crystal	case	method	remark	thermochemical threshold Eth(0 K) [eV]
ion-pair production in the gas phase (e + NiCl2(NH3) → NiCl(NH3)⁺ + Cl⁻ + e)	-	PBE0-D3(BJ)//ωB97X-D3(BJ)	not checked against measurements	7.56
gas-phase dissociative electron attachment e⁻ + Nb(NtBu)Br3 → Nb(NtBu)Br2 + Br⁻	-	ωB97M-V//ωB97X-D3(BJ)	not checked against measurements	0.53
gas-phase dissociative ionization e⁻ + PhNHMe → C7H8N (SMILES C[N]c1ccccc1) + H⁺ + 2 e⁻	parent molecule: N-methylaniline	B2GP-PLYP-D3(BJ)//ωB97X-D3(BJ)	this method's mean absolute error is over its lab check's limit; spin-contaminated	17.44
gas-phase electron-impact dissociative ionization e + Ir(O)H → IrO⁺ + H + 2e	-	CCSD(T)//ωB97X-D3(BJ)	not checked against measurements; some of this molecule's thresholds have a large triples correction	12.40
dissociative electron attachment to gas-phase BCl3(OH2) giving BCl2(OH2)⁻ (a weakly bound complex of fragments) + Cl	-	B2GP-PLYP-D3(BJ)//ωB97X-D3(BJ)	not checked against measurements	3.36
the gas-phase dissociative ionization e⁻ + CHF2Br → CHFBr + F⁺ + 2 e⁻	-	PBE0-D3(BJ)//ωB97X-D3(BJ)	-	22.33
gas-phase dissociative electron attachment e⁻ + ReO(OMe) → ReO + OCH3⁻	-	CCSD(T)//ωB97X-D3(BJ)	not checked against measurements; some of this molecule's thresholds have a large triples correction; a ground state's spin is unsure; lacks the spin-orbit correction	3.09
gas-phase ion-pair formation e⁻ + AlCl2(NEt2) → AlCl(NEt2)⁺ + Cl⁻ + e⁻	-	B2GP-PLYP-D3(BJ)//ωB97X-D3(BJ)	not checked against measurements	8.01
gas-phase dissociative ionization e⁻ + SiH2F(NsBu2) → SiH2F + NsBu2⁺ (rearranged) + 2 e⁻	-	PBE0-D3(BJ)//ωB97X-D3(BJ)	not checked against measurements	8.49
S⁺ + W + 2e⁻ channel in the electron ionization of gas-phase WS	-	CCSD(T)//ωB97X-D3(BJ)	not checked against measurements; some of this molecule's thresholds have a large triples correction; includes a large, rough spin-orbit shift; a ground state's spin is unsure	15.39
the gas-phase dissociative ionization e⁻ + BF2(NH3) → BF2 + NH3⁺ + 2 e⁻	-	r²SCAN-D4//ωB97X-D3(BJ)	not checked against measurements	10.75
gas-phase dissociative electron attachment e⁻ + MgH(iPr) → Mg(iPr)⁻ + H	-	r²SCAN-D4//ωB97X-D3(BJ)	not checked against measurements	1.95
gas-phase dissociative ionization e⁻ + Al(CH2SiMe3)Cl2 → Al(CH2SiMe3)Cl + Cl⁺ + 2 e⁻	-	B2GP-PLYP-D3(BJ)//ωB97X-D3(BJ)	not checked against measurements	17.93
the gas-phase dissociative ionization e⁻ + MoHCl4 → MoHCl3⁺ + Cl + 2 e⁻	-	CCSD(T)//ωB97X-D3(BJ)	not checked against measurements	11.16
dissociative (e,2e) reaction of gas-phase CHBrI2 leading to neutral CHI2 and the Br⁺ ion	-	PBE0-D3(BJ)//ωB97X-D3(BJ)	-	14.19
gas-phase electron-impact dissociative ionization e + CHFCl2 → CHFCl⁺ + Cl + 2e	-	r²SCAN-D4//ωB97X-D3(BJ)	-	11.81
gas-phase ion-pair formation e⁻ + SiMe2(SMe) → SiMe(SMe)⁺ + CH3⁻ + e⁻	-	PBE0-D3(BJ)//ωB97X-D3(BJ)	not checked against measurements	10.13
gas-phase dissociative electron attachment e⁻ + GaMe2(OH) → GaMe(OH) + CH3⁻	-	r²SCAN-D4//ωB97X-D3(BJ)	not checked against measurements	3.04
gas-phase dissociative ionization e⁻ + IrMeF3 → IrMeF2⁺ + F + 2 e⁻	-	ωB97M-V//ωB97X-D3(BJ)	not checked against measurements; a ground state's spin is unsure	12.58
gas-phase dissociative electron attachment e⁻ + MgCl(OMe) → Mg(OMe)⁻ + Cl	-	r²SCAN-D4//ωB97X-D3(BJ)	not checked against measurements	3.64
gas-phase dissociative electron attachment e⁻ + Ga(SiMe3)Cl2 → Ga(SiMe3)Cl⁻ + Cl	-	ωB97M-V//ωB97X-D3(BJ)	not checked against measurements	2.57
the gas-phase ion-pair formation e⁻ + TiCl4(PH3) → TiCl4⁻ + PH3⁺ + e⁻	-	r²SCAN-D4//ωB97X-D3(BJ)	not checked against measurements	7.39
gas-phase electron-impact dissociative ionization e + GaH2Br → GaHBr⁺ + H + 2e	-	CCSD(T)//ωB97X-D3(BJ)	not checked against measurements	10.71
gas-phase dissociative electron attachment e⁻ + SiMe3(NiPr2) → SiMe3⁻ + NiPr2	-	r²SCAN-D4//ωB97X-D3(BJ)	not checked against measurements	2.86
gas-phase dissociative ionization e⁻ + TiCp(OMe) → TiCp⁺ + OCH3 + 2 e⁻	-	ωB97M-V//ωB97X-D3(BJ)	not checked against measurements	10.40
dissociative electron attachment to gas-phase LaCl3(OH2) yielding Cl⁻ and LaCl2(OH2)	-	B2GP-PLYP-D3(BJ)//ωB97X-D3(BJ)	not checked against measurements	2.02
the gas-phase dissociative electron attachment e⁻ + CoCp(C2H4)2 → Co(C2H4)2 + Cp⁻	-	PBE0-D3(BJ)//ωB97X-D3(BJ)	not checked against measurements; the double hybrid and the other functionals disagree	0.92
gas-phase dissociative electron attachment e⁻ + InMe2(NC4H8) → InMe(NC4H8)⁻ + CH3	ligand: pyrrolidino	r²SCAN-D4//ωB97X-D3(BJ)	not checked against measurements	0.85
dissociative (e,2e) reaction of gas-phase MnH(CO)3 leading to neutral Mn(CO)3 and the H⁺ ion	-	B2GP-PLYP-D3(BJ)//ωB97X-D3(BJ)	not checked against measurements; a ground state's spin is unsure; spin-contaminated	16.24
F atom elimination from AlF3(C2H4) upon gas-phase electron capture to leave the AlF2(C2H4)⁻ anion	-	B2GP-PLYP-D3(BJ)//ωB97X-D3(BJ)	not checked against measurements	4.49
the gas-phase dissociative ionization e⁻ + CrO → Cr + O⁺ + 2 e⁻	-	PBE0-D3(BJ)//ωB97X-D3(BJ)	not checked against measurements	17.96
the gas-phase dissociative ionization e⁻ + HNsBu2 → CH3CH2CHNHCH(CH3)CH2CH3 + CH3⁺ + 2 e⁻	parent molecule: di-sec-butylamine	PBE0-D3(BJ)//ωB97X-D3(BJ)	-	13.25